1. cubic In2Ge2O7: derived from the RPA on the volume (on r2SCAN's orbitals) density (RPA) 7.05 g/cm³
2. Ag2SnTeS2 in Cmc21, orthorhombic: derived from the RPA on the volume (on r2SCAN's orbitals) density (RPA) 5.38 g/cm³
3. MgCN2 in R-3m, rhombohedral: derived from the RPA on the volume (on r2SCAN's orbitals) density (RPA) 2.459 g/cm³
4. BaAuO2 in C2/m, monoclinic: derived from the RPA on the volume (on r2SCAN's orbitals) density (RPA) 8.48 g/cm³